DFT results

optPBE-vdW predicts that UNi2P2 (I4/mmm) has a near-Fermi-level density of states (DOS, window half-width ≈ 0.4 eV) of 1.270 states/eV per atom, a spin polarisation in the vicinity of the Fermi level of 41.69 % and a maximum local spin moment of 1.553 Bohr magnetons. GFN1-xTB (tight binding) predicts that B substituting for C (site 1 of 4) in Ge7Si5C4 (P1) (1 in 8) has a near-Fermi-level density of states (DOS, window half-width ≈ 0.4 eV) of 0.181 states/eV per atom. GAM predicts that NbVB2 (I41md, tetragonal) has a near-Fermi-level density of states (DOS, window half-width ≈ 0.4 eV) of 0.327 states/eV per atom. DFT-r2SCAN gives a neutral Zr monovacancy (V_Zr) in ordered Hf1.5Zr0.5N (C2/m, monoclinic) (36 atoms per supercell) a near-Fermi-level density of states (DOS, window half-width ≈ 0.4 eV) of 0.599 states/eV per atom. DFT-HSE06 gives a Cd-for-Cu substitution (Cd_Cu) in ZrCo4Cu (F-43m, cubic) (substitution level 1/4) (remark: doubtful: the cell isn't fully relaxed) a near-Fermi-level density of states (DOS, window half-width ≈ 0.4 eV) of 0.409 states/eV per atom, a spin polarisation in the vicinity of the Fermi level of -14.33 %, a total spin magnetic moment of the cell of 26.28 Bohr magnetons and a maximum local spin moment of 1.995 Bohr magnetons. DFT-HSE06 gives a neutral Sn-on-Pd antisite defect (Sn_Pd) in PdCuSn (I4/mmm, tetragonal) (30 atoms per supercell) a near-Fermi-level density of states (DOS, window half-width ≈ 0.4 eV) of 0.269 states/eV per atom. DFT-PBEsol predicts that Zr2VCoCu2 (C2/m, monoclinic) has a near-Fermi-level density of states (DOS, window half-width ≈ 0.4 eV) of 1.081 states/eV per atom, a Hill-averaged shear modulus GH of 64.35 GPa, a Young's modulus E in the Hill approximation of 170.4 GPa, a maximum zone-centre phonon frequency ω_max of the modelled cell of 304.6 cm⁻¹, an E_mix (ref. Zr2VCo3 and Zr2VCu3, both R-3m) of 17.55 meV/atom and a ν (Hill average) of 0.324. r2SCAN+SOC gives a Cd-for-Y substitution (Cd_Y) in Y2BiO2 (I4/mmm, tetragonal) (25% Cd doping) a near-Fermi-level density of states (DOS, window half-width ≈ 0.4 eV) of 0.237 states/eV per atom. optB86b-vdW predicts that a Zr-for-Hf substitution (Zr_Hf) in HfCoAl2 (P4/mmm, tetragonal) (substitution level 1/8) has a near-Fermi-level density of states (DOS, window half-width ≈ 0.4 eV) of 0.665 states/eV per atom and a maximum local spin moment of 0.401 Bohr magnetons. DFT-HSE06 predicts that TaCr5 (Cmmm, orthorhombic) has a near-Fermi-level density of states (DOS, window half-width ≈ 0.4 eV) of 0.421 states/eV per atom. DFT-HSE06 gives BaMg6Au4 (P-6m2) a near-Fermi-level density of states (DOS, window half-width ≈ 0.4 eV) of 0.386 states/eV per atom. DFT-r2SCAN predicts that neutral H at an interstitial site (H_i) in WPt2Ni2 (C2/m, monoclinic) (30 atoms per supercell) has a near-Fermi-level density of states (DOS, window half-width ≈ 0.4 eV) of 0.752 states/eV per atom. optB86b-vdW gives CdO (Fm-3m) a near-Fermi-level density of states (DOS, window half-width ≈ 0.4 eV) of 0.279 states/eV per atom. MVS gives an As-for-N substitution (As_N) in Zr4BN2 (P21/m, monoclinic) (substitution level 1/8) a near-Fermi-level density of states (DOS, window half-width ≈ 0.4 eV) of 0.397 states/eV per atom. HISS predicts that a neutral Pd monovacancy (V_Pd) (9-fold site) in Ca3Pd4Bi2 (C2/m, monoclinic) (36 atoms per supercell) has a near-Fermi-level density of states (DOS, window half-width ≈ 0.4 eV) of 0.219 states/eV per atom. DFT-PBEsol predicts that a Mo-for-vanadium substitution (Mo_V) in layered perovskite Sr2VO4 (substitution level 1/5) has a near-Fermi-level density of states (DOS, window half-width ≈ 0.4 eV) of 0.298 states/eV per atom, a spin polarisation in the vicinity of the Fermi level of 59.23 %, a total spin magnetic moment of the cell of 4.774 Bohr magnetons and a maximum local spin moment of 0.762 Bohr magnetons.